Simulation summary

Al on Hf's site in a stack of amorphous HfO2 and amorphous SiO2 between TiN(001) electrodes with 1.7 more O per nm², 9.3 Å from the electrode's outer plane at interface 1 (with the amorphous HfO2) and 2.9 Å from the boundary between the oxides, in the amorphous HfO2, at a site bonded to 7 O, 8.6×10¹³ per cm² by LAK (remark: one site in one model) → ΔN_Bader of the electrode due to the defect (positive for electrons gained) -0.52, QTAIM atomic charge of Al 2.59 e
interstitial C in a stack of amorphous Al2O3 between Ru(0001) electrodes, 1.1 Å from the electrode's outer plane at interface 1, 10.5×10¹³ per cm² by LAK (remark: one site in one model) → ΔN_Bader of the electrode due to the defect (positive for electrons gained) -0.67, QTAIM atomic charge of C -0.74 e